| Crystal | Space group | Case | Method | DFT-PBEsol per-axis ⟨u²⟩^(1/2) of Cs at T = 0 K [angstrom] | DFT-PBEsol per-axis ⟨u²⟩^(1/2) of Cs at T = 298 K [angstrom] |
|---|---|---|---|---|---|
| PaCsSe3 | Pm-3m | element: Cs | PBEsol, harmonic | 0.0518 | 0.157 |